compound; case; method; remark; system potential energy measured from that of the unperturbed target and the free projectile [eV]
initially bare Si(100), with buckled dimers (p(2×2)), after adding 13.5 F per nm²; one impact of a neutral 75 eV Ar atom, incident along the normal, aimed at a point 0.1 Å from the middle of the widest gap between the top atoms, on a line that passes 1.44 Å from F 0.5 Å below the top and 0.89 Å from Si 3.5 Å below the top, slab at 0 K, at the moment of the greatest force on the projectile; r²SCAN+rVV10 on r²SCAN geometries; "not checked against measurements; one trajectory, not a mean"; 33.00